Simulation summary

MgZn2Ti2Nb2O12 in R-3
functional: DFT-HSE06
theoretical E$_{g}$^dir: 5.01 eV
theoretical band gap in the presence of spin-orbit coupling: 4.96 eV
mass density: 5.05 g/cm³
energy relative to competing phases: 54 meV per atom

beta-B$_{2}$O$_{3}$
functional: DFT-HSE06
theoretical E$_{g}$^dir: 11.01 eV

hafnium cobalt copper antimonide Hf$_{3}$Co$_{2}$Cu$_{2}$Sb$_{4}$ in P$\bar{4}$m2
functional: DFT-HSE06
theoretical E$_{g}$^dir: 0.43 eV

cubic spinel Zn$_{2}$GeO$_{4}$
functional: DFT-r2SCAN
mass density: 6.15 g/cm³
energy relative to competing phases: 44 meV per atom
cohesive energy: 4.31 eV atom⁻¹
measured: Zn2GeO4 (hexagonal, R-3): density = 4.82 g/cm³

h-GaTe
functional: r2SCAN+rVV10
mass density: 5.38 g/cm³
energy relative to competing phases: -83 meV per atom
cohesive energy: 3.18 eV atom⁻¹
measured: GaTe (monoclinic, C2/m): density = 5.44 g/cm³

Bi2FeGaO6 in R3
functional: r2SCAN+U
largest site-resolved magnetic moment: 3.93 Bohr magnetons
saturation magnetization: 0.00 T
energy advantage of parallel spin alignment over the best alternative arrangement: -17 meV per magnetic atom

cadmium zinc arsenide CdZnAs$_{4}$ in F222
functional: r2SCAN+rVV10
mean atomic volume: 22.9 Å3/atom

Y3ONS2 in R3m
functional: DFT-HSE06
magnetic moment: 0.00 μB per atom

CuNOF4 in I4cm
functional: r2SCAN+rVV10
theoretical band-gap energy: 2.03 eV

mercury zinc sulfide Hg$_{3}$ZnS$_{4}$ in P3$_{1}$21
functional: Boltzmann equation in r2SCAN+rVV10
mean fractional phonon linewidth at T = 300 K from r²SCAN Boltzmann transport calculations: 11.74 %

scandium tantalum oxide ScTa$_{3}$O$_{6}$ in R$\bar{3}$, (10$\bar{1}$1) slab
functional: DFT-r2SCAN
surface formation energy: 0.88 J/m^2

Bi6TeO12 in R-3, temperature: 300
functional: Boltzmann equation in PET-MAD, on a structure that the potential relaxed and DFT didn't
thermal-conductivity-weighted median phonon mean free path at 300 K from the BTE with a machine-learning interatomic potential: 21.3 nm